Calculated properties

crystal	space group	case	functional	remark	surface energy per unit area [J m⁻²]
Y2C3	I-43d	(211) surface	r2SCAN	-	1.2
ZnAl2GeN4	I-4	(110) surface	r2SCAN	may be polar	2.5
NiAs-type MgSe	P63/mmc	(10-11) surface	r2SCAN	-	0.7
Nb6InSb(100)	Pm-3	-	PBEsol	-	2.2
Ru2ZnAs2	P-4c2	(102) surface	r2SCAN	may be polar	1.4
BiZnAlS4(112)	P4/nnc	-	r2SCAN+rVV10	-	0.5
ZrNb2SnH6	I4/mmm	(107) surface	r2SCAN	-	0.9
Fe3Ni3B2(011)	P21	-	r2SCAN	-	2.5
antifluorite Mg2Si(110)	-	-	r2SCAN	-	0.9
chalcopyrite ZnGeAs2(101)	-	-	r2SCAN	-	0.8
GeS2(001)	C2/c	-	r2SCAN+rVV10	-	0.1
Bi2Ti2O7	Cc	(110) surface	r2SCAN	-	0.8
KCo4Te4(001)	Amm2	-	r2SCAN	-	0.1
ScIrS3(010)	Pnma	-	r2SCAN	perhaps lowered by a distortion	0.8
Y4CoSc3W4O24	Cc	(100) surface, no spin	r2SCAN+rVV10	may be polar	1.7
Sc3ZrTc8(10-10)	P3m1	-	r2SCAN	-	2.4
Sb3AsO6	R-3m	(01-11) surface	r2SCAN+rVV10	-	0.3
Sc4Zr2Si3B3Se3(0001)	P-62m	-	r2SCAN	-	1.4
Cs2GeSi(211)	I-4c2	-	r2SCAN	may be polar	0.3
HfZrCu(103)	P4/nmm	-	r2SCAN	-	1.8
Mo2Zn3Ga(11-21)	P63/mmc	-	r2SCAN	-	1.8
trirutile Al2TeO6(100)	-	-	r2SCAN	-	1.7
Zn4Ga5Al3O16(11-20)	R-3m	-	r2SCAN	-	1.8
TeSe2	C2	(110) surface	r2SCAN+rVV10	-	0.3
LiNbO3-type ZnTiO3(01-15)	-	-	r2SCAN	-	1.2
Li2MgAg(111)	Fm-3m	-	r2SCAN	-	0.7
NiAs-type MgS(11-24)	-	-	r2SCAN	-	0.8
Zr2Al5Si(112)	C2/m	-	r2SCAN	-	1.6
Ag2Hg3Ga2S2Cl6	P-1	(011) surface	r2SCAN	-	0.1
Cs3TaSb8	C2	(40-1) surface	r2SCAN+rVV10	-	0.2
YMg5Al9C10(001)	Cm	-	r2SCAN	-	1.4
Ta3Re(102)	P4/mmm	-	r2SCAN	-	3.0